First-principles data

## Al/Ru(0001) adlayer system with atomic Al, in-plane cell area 1.02 nm²
RPBE//rev-vdW-DF2 results
remark: not checked against measurements
mean formation energy per adsorbate under Al-rich conditions (μ_Al of the bulk solid) at 1.0 nm⁻²: -0.51 eV
mean formation energy per adsorbate under Al-rich conditions (μ_Al of the bulk solid) at 9.8 nm⁻²: -0.96 eV
mean formation energy per adsorbate under Al-rich conditions (μ_Al of the bulk solid) at 11.8 nm⁻²: -0.96 eV
mean formation energy per adsorbate under Al-rich conditions (μ_Al of the bulk solid) at 13.8 nm⁻²: -0.92 eV
mean formation energy per adsorbate under Al-rich conditions (μ_Al of the bulk solid) at 15.7 nm⁻²: -0.84 eV

## C5H5 adsorbed on Co(0001), in-plane cell area 0.85 nm²
RPBE//rev-vdW-DF2 results
remark: not checked against measurements
mean reaction energy per adsorbate for forming the adlayer from CH₄(g) and H₂(g), at 1.2 nm⁻²: 6.26 eV
mean reaction energy per adsorbate for forming the adlayer from CH₄(g) and H₂(g), at 2.4 nm⁻²: 6.57 eV
mean reaction energy per adsorbate for forming the adlayer from CH₄(g) and H₂(g), at 3.5 nm⁻²: 6.99 eV

## adlayer of atomic Si on Ni/Si-terminated NiSi(010) (axes b < a < c), in-plane cell area 1.16 nm²
r2SCAN+rVV10//rev-vdW-DF2 results
remark: not checked against measurements; lies above a mixture of thinner and denser layers in rev-vdW-DF2
mean reaction energy per adsorbate for forming the adlayer from SiH₄(g) and H₂(g), at 10.4 nm⁻²: -0.31 eV

## an adlayer of atomic C on N-terminated ε-TaN(10-11), 1.12 nm² cell
RPBE//rev-vdW-DF2 results
remark: not checked against measurements
mean reaction energy per adsorbate for forming the adlayer from CH₄(g) and H₂(g), at 0.9 nm⁻²: 1.99 eV
mean reaction energy per adsorbate for forming the adlayer from CH₄(g) and H₂(g), at 3.6 nm⁻²: 2.14 eV

## atomic C adlayer on Si-terminated TiSi(210) (b < c < a), in-plane cell area 0.97 nm²
r2SCAN+rVV10//rev-vdW-DF2 results
remark: not checked against measurements; the surface itself rearranges; at best metastable in rev-vdW-DF2
mean reaction energy per adsorbate for forming the adlayer from CH₄(g) and H₂(g), at 10.3 nm⁻²: 2.38 eV

## an adlayer of SiH on Rh(111), 1.01 nm² cell
r2SCAN+rVV10//rev-vdW-DF2 results
remark: the slab's lower magnetic state isn't used
mean reaction energy per adsorbate for forming the adlayer from SiH₄(g) and H₂(g), at 1.0 nm⁻²: -2.01 eV
mean reaction energy per adsorbate for forming the adlayer from SiH₄(g) and H₂(g), at 4.0 nm⁻²: -2.06 eV
mean reaction energy per adsorbate for forming the adlayer from SiH₄(g) and H₂(g), at 6.0 nm⁻²: -2.07 eV
mean reaction energy per adsorbate for forming the adlayer from SiH₄(g) and H₂(g), at 7.9 nm⁻²: -2.03 eV
mean reaction energy per adsorbate for forming the adlayer from SiH₄(g) and H₂(g), at 9.9 nm⁻²: -1.90 eV
mean reaction energy per adsorbate for forming the adlayer from SiH₄(g) and H₂(g), at 12.9 nm⁻²: -1.54 eV

## NH-covered Si-terminated NbSi₂(101̄2), in-plane cell area 1.53 nm²
RPBE//rev-vdW-DF2 results
remark: not checked against measurements; the surface itself rearranges
mean reaction energy per adsorbate for forming the adlayer from NH₃(g) and H₂(g), at 16.3 nm⁻²: 0.16 eV
mean reaction energy per adsorbate for forming the adlayer from NH₃(g) and H₂(g), at 17.6 nm⁻²: 0.30 eV

## CH₃O-covered Al-terminated Al₃Ti(110), in-plane cell area 1.4 nm²
r2SCAN+rVV10//rev-vdW-DF2 results
remark: not checked against measurements; the surface itself rearranges
integral formation energy per adsorbate at 8.6 nm⁻² coverage, vs. CH₄(g), H₂O(g) and H₂(g): -0.19 eV
integral formation energy per adsorbate at 10.0 nm⁻² coverage, vs. CH₄(g), H₂O(g) and H₂(g): -0.17 eV

## an adlayer of atomic Si on Si/Ti-terminated Ti5Si3(0001), 1.44 nm² cell
RPBE//rev-vdW-DF2 results
remark: not checked against measurements; at best metastable in rev-vdW-DF2; its magnetic state may differ from rev-vdW-DF2's; the program warned about an electronic state
mean reaction energy per adsorbate for forming the adlayer from SiH₄(g) and H₂(g), at 19.4 nm⁻²: 0.11 eV

## an adlayer of Me-amd on Co/Si-terminated CoSi(100), 1.17 nm² cell, Me-amd: N,N'-dimethylacetamidinate
RPBE//rev-vdW-DF2 results
remark: not checked against measurements; at best metastable in rev-vdW-DF2; a forced packing, past saturation
integral formation energy per adsorbate at 5.1 nm⁻² coverage, vs. CH₄(g), NH₃(g) and H₂(g): 7.49 eV

## Al₃Sc(111) slab with Al/Sc termination and a NH₂ adsorbate layer, in-plane cell area 1.16 nm²
r2SCAN+rVV10//rev-vdW-DF2 results
remark: not checked against measurements; the surface itself rearranges; at best metastable in rev-vdW-DF2
mean reaction energy per adsorbate for forming the adlayer from NH₃(g) and H₂(g), at 13.8 nm⁻²: -0.33 eV

## adlayer of atomic O on Ni-terminated δ-Ni₂Si(100) (axes b < a < c), in-plane cell area 1.05 nm²
r2SCAN+rVV10//rev-vdW-DF2 results
remark: not checked against measurements; the surface itself rearranges; may be too high, as it was run without spin
ΔE_f per adsorbate at 7.6 nm^-2 vs. O₂(g), mean: -2.64 eV
ΔE_f per adsorbate at 9.6 nm^-2 vs. O₂(g), mean: -2.59 eV

## an adlayer of atomic Al on Al-terminated Al3Ta(110), 1.4 nm² cell
r2SCAN+rVV10//rev-vdW-DF2 results
remark: not checked against measurements
mean formation energy per adsorbate under Al-rich conditions (μ_Al of the bulk solid) at 0.7 nm⁻²: 0.34 eV
mean formation energy per adsorbate under Al-rich conditions (μ_Al of the bulk solid) at 17.2 nm⁻²: -0.01 eV

## adlayer of Cp on Al-terminated θ-CuAl2(001), in-plane cell area 1.83 nm²
RPBE//rev-vdW-DF2 results
remark: not checked against measurements; lies above a mixture of thinner and denser layers in rev-vdW-DF2
mean reaction energy per adsorbate for forming the adlayer from CH₄(g) and H₂(g), at 3.3 nm⁻²: 6.75 eV

## adsorbed layer of atomic fluorine on TiSi₂(131) (C54 phase, Si/Ti-terminated, cell axes a < b < c), in-plane cell area 1.11 nm²
optB88-vdW//rev-vdW-DF2 results
remark: not checked against measurements; the surface itself rearranges; lies above a mixture of thinner and denser layers in rev-vdW-DF2
ΔE_f per adsorbate at 14.5 nm^-2 vs. F₂(g), mean: -3.84 eV

## Mo/Si-terminated tetragonal MoSi₂(110) surface with an adsorbed NH₂ layer, in-plane cell area 1.25 nm²
RPBE//rev-vdW-DF2 results
remark: not checked against measurements
mean reaction energy per adsorbate for forming the adlayer from NH₃(g) and H₂(g), at 0.8 nm⁻²: -0.36 eV
mean reaction energy per adsorbate for forming the adlayer from NH₃(g) and H₂(g), at 3.2 nm⁻²: -0.25 eV
mean reaction energy per adsorbate for forming the adlayer from NH₃(g) and H₂(g), at 5.6 nm⁻²: -0.13 eV
mean reaction energy per adsorbate for forming the adlayer from NH₃(g) and H₂(g), at 7.2 nm⁻²: -0.07 eV
mean reaction energy per adsorbate for forming the adlayer from NH₃(g) and H₂(g), at 8.8 nm⁻²: 0.01 eV

## an adlayer of atomic N on Ir(211), 1.09 nm² cell
RPBE//rev-vdW-DF2 results
remark: the surface itself rearranges; at best metastable in rev-vdW-DF2
ΔE_f per adsorbate at 19.2 nm^-2 vs. N₂(g), mean: 1.35 eV

## NH* on Al-terminated γ-TiAl(110), in-plane cell area 1.37 nm²
rev-vdW-DF2 results
remark: not checked against measurements; the surface itself rearranges; may be far too high, as forms that rebuild the surface were set aside
mean reaction energy per adsorbate for forming the adlayer from NH₃(g) and H₂(g), at 15.3 nm⁻²: -0.79 eV

## atomic Al adsorbed on Al-terminated RuAl(100), in-plane cell area 1.07 nm²
r2SCAN+rVV10//rev-vdW-DF2 results
remark: not checked against measurements
mean formation energy per adsorbate under Al-rich conditions (μ_Al of the bulk solid) at 0.9 nm⁻²: 1.05 eV
mean formation energy per adsorbate under Al-rich conditions (μ_Al of the bulk solid) at 13.0 nm⁻²: 0.07 eV

## CHC-covered Si-terminated TaSi₂(101̄2), in-plane cell area 1.53 nm²
rev-vdW-DF2 results
remark: not checked against measurements; the surface itself rearranges
mean reaction energy per adsorbate for forming the adlayer from CH₄(g) and H₂(g), at 6.5 nm⁻²: 2.82 eV
mean reaction energy per adsorbate for forming the adlayer from CH₄(g) and H₂(g), at 9.2 nm⁻²: 3.08 eV
mean reaction energy per adsorbate for forming the adlayer from CH₄(g) and H₂(g), at 11.8 nm⁻²: 3.42 eV

## NH-covered Si-terminated Mo₅Si₃(110), in-plane cell area 1.01 nm²
optB88-vdW//rev-vdW-DF2 results
remark: not checked against measurements; the surface itself rearranges; at best metastable in rev-vdW-DF2
mean reaction energy per adsorbate for forming the adlayer from NH₃(g) and H₂(g), at 19.9 nm⁻²: 0.07 eV

## adlayer of Me-amd on Si-terminated CoSi2(111), 1.12 nm² cell, Me-amd: N,N'-dimethylacetamidinate
optB88-vdW//rev-vdW-DF2 results
remark: not checked against measurements; the surface itself rearranges; a forced packing, past saturation; the thin slab's top layer has slid
integral formation energy per adsorbate at 4.5 nm⁻² coverage, vs. CH₄(g), NH₃(g) and H₂(g): 4.12 eV
integral formation energy per adsorbate at 5.4 nm⁻² coverage, vs. CH₄(g), NH₃(g) and H₂(g): 4.65 eV

## CH₃O-covered Si-terminated tetragonal WSi₂(112), in-plane cell area 1.24 nm²
RPBE//rev-vdW-DF2 results
remark: not checked against measurements; the surface itself rearranges
integral formation energy per adsorbate at 5.6 nm⁻² coverage, vs. CH₄(g), H₂O(g) and H₂(g): 0.43 eV
integral formation energy per adsorbate at 6.4 nm⁻² coverage, vs. CH₄(g), H₂O(g) and H₂(g): 0.54 eV
integral formation energy per adsorbate at 7.2 nm⁻² coverage, vs. CH₄(g), H₂O(g) and H₂(g): 0.69 eV
integral formation energy per adsorbate at 8.0 nm⁻² coverage, vs. CH₄(g), H₂O(g) and H₂(g): 0.78 eV
integral formation energy per adsorbate at 9.6 nm⁻² coverage, vs. CH₄(g), H₂O(g) and H₂(g): 1.08 eV

## an adlayer of CH3O on Mo(321), 1.11 nm² cell
rev-vdW-DF2 results
integral formation energy per adsorbate at 0.9 nm⁻² coverage, vs. CH₄(g), H₂O(g) and H₂(g): -0.82 eV
integral formation energy per adsorbate at 3.6 nm⁻² coverage, vs. CH₄(g), H₂O(g) and H₂(g): -0.81 eV
integral formation energy per adsorbate at 5.4 nm⁻² coverage, vs. CH₄(g), H₂O(g) and H₂(g): -0.76 eV
integral formation energy per adsorbate at 8.1 nm⁻² coverage, vs. CH₄(g), H₂O(g) and H₂(g): -0.55 eV
integral formation energy per adsorbate at 9.0 nm⁻² coverage, vs. CH₄(g), H₂O(g) and H₂(g): -0.44 eV
integral formation energy per adsorbate at 10.8 nm⁻² coverage, vs. CH₄(g), H₂O(g) and H₂(g): -0.17 eV

## an adlayer of atomic F on Si-terminated MnP-type RhSi(011) (axes b < a < c), 1.58 nm² cell
rev-vdW-DF2 results
remark: not checked against measurements; the surface itself rearranges; at best metastable in rev-vdW-DF2; lies above a mixture of thinner and denser layers in rev-vdW-DF2; may be far too high, as forms that rebuild the surface were set aside
ΔE_f per adsorbate at 13.9 nm^-2 vs. F₂(g), mean: -3.47 eV
ΔE_f per adsorbate at 15.2 nm^-2 vs. F₂(g), mean: -3.39 eV

## an adlayer of atomic H on Mo/N-terminated β-Mo2N(001), 1.08 nm² cell
optB88-vdW//rev-vdW-DF2 results
remark: not checked against measurements
ΔE_f per adsorbate at 0.9 nm^-2 vs. H₂(g), mean: -0.40 eV
ΔE_f per adsorbate at 3.7 nm^-2 vs. H₂(g), mean: -0.38 eV
ΔE_f per adsorbate at 5.6 nm^-2 vs. H₂(g), mean: -0.34 eV
ΔE_f per adsorbate at 7.4 nm^-2 vs. H₂(g), mean: -0.34 eV
ΔE_f per adsorbate at 11.1 nm^-2 vs. H₂(g), mean: -0.31 eV
ΔE_f per adsorbate at 13.0 nm^-2 vs. H₂(g), mean: -0.26 eV

## (CH₃)₃CN-covered Si-terminated Mo₃Si(110), in-plane cell area 2.03 nm²
RPBE//rev-vdW-DF2 results
remark: not checked against measurements
integral formation energy per adsorbate at 0.5 nm⁻² coverage, vs. CH₄(g), NH₃(g) and H₂(g): 3.59 eV
integral formation energy per adsorbate at 1.0 nm⁻² coverage, vs. CH₄(g), NH₃(g) and H₂(g): 3.60 eV
integral formation energy per adsorbate at 1.5 nm⁻² coverage, vs. CH₄(g), NH₃(g) and H₂(g): 3.62 eV
integral formation energy per adsorbate at 2.0 nm⁻² coverage, vs. CH₄(g), NH₃(g) and H₂(g): 3.65 eV
integral formation energy per adsorbate at 2.5 nm⁻² coverage, vs. CH₄(g), NH₃(g) and H₂(g): 3.88 eV
integral formation energy per adsorbate at 3.0 nm⁻² coverage, vs. CH₄(g), NH₃(g) and H₂(g): 4.07 eV

## adlayer of WCp on W(110), in-plane cell area 1.78 nm²
optB88-vdW//rev-vdW-DF2 results
remark: not checked against measurements; lies above a mixture of thinner and denser layers in rev-vdW-DF2
average formation energy per adsorbate with respect to solid W, CH₄ gas and H₂ gas, 1.1 adsorbates/nm²: 4.45 eV

## NH₂/ZrSi₂(021) adlayer (Si-terminated substrate, axes c < a < b), in-plane cell area 0.92 nm²
RPBE//rev-vdW-DF2 results
remark: not checked against measurements; the surface itself rearranges
mean reaction energy per adsorbate for forming the adlayer from NH₃(g) and H₂(g), at 8.7 nm⁻²: -0.26 eV
mean reaction energy per adsorbate for forming the adlayer from NH₃(g) and H₂(g), at 10.9 nm⁻²: -0.09 eV
mean reaction energy per adsorbate for forming the adlayer from NH₃(g) and H₂(g), at 13.1 nm⁻²: 0.04 eV
mean reaction energy per adsorbate for forming the adlayer from NH₃(g) and H₂(g), at 14.2 nm⁻²: 0.09 eV

## an adlayer of NH2 on Pt(111), 1.29 nm² cell
rev-vdW-DF2 results
remark: a forced packing, past saturation; the thin slab's top layer has slid
mean reaction energy per adsorbate for forming the adlayer from NH₃(g) and H₂(g), at 14.8 nm⁻²: 1.14 eV

## adlayer of RuCp on Ru/Si-terminated CsCl-type RuSi(110), in-plane cell area 0.97 nm²
rev-vdW-DF2 results
remark: not checked against measurements
average formation energy per adsorbate with respect to solid Ru, CH₄ gas and H₂ gas, 1.0 adsorbates/nm²: 5.36 eV
average formation energy per adsorbate with respect to solid Ru, CH₄ gas and H₂ gas, 3.1 adsorbates/nm²: 5.37 eV
average formation energy per adsorbate with respect to solid Ru, CH₄ gas and H₂ gas, 4.1 adsorbates/nm²: 5.64 eV

## adlayer of acac on Si-terminated PtSi(011) (axes b < a < c), 1.58 nm² cell, acac: acetylacetonate
rev-vdW-DF2 results
remark: not checked against measurements; lies above a mixture of thinner and denser layers in rev-vdW-DF2
integral formation energy per adsorbate at 3.2 nm⁻² coverage, vs. CH₄(g), H₂O(g) and H₂(g): 3.74 eV